Computed values

Al<sub>3</sub>Ru<sub>2</sub>Nb (P4/mmm) by DFT (PBEsol) -> volume per atom 14 Å³/atom
Zr<sub>3</sub>Se<sub>5</sub>Te (R3), -3% biaxial strain in the (0001) plane by SCAN -> DOS near E<sub>F</sub> (about ±0.2 eV) 0.061 states/eV per atom